Computed values

IrNb (100) surface in Pmma, 6.8 Å thick by TM (remark: doubtful: it includes the strain energy of another functional's geometry) => surface energy γ 2.85 J/m2
ordered Sc0.5Al0.5N (11-20) surface in P3m1, 8.3 Å thick by HSE12 => calculated minimum direct band gap 3.611 eV
Al4Pd3Mn (110) surface in P4/mmm, 8.4 Å thick by r2SCAN meta-GGA => WF 4.75 eV
AlGa3S4I4 in Cm by LAK (remark: doubtful: it includes the strain energy of another functional's geometry) => formation energy per atom -0.92 eV atom⁻¹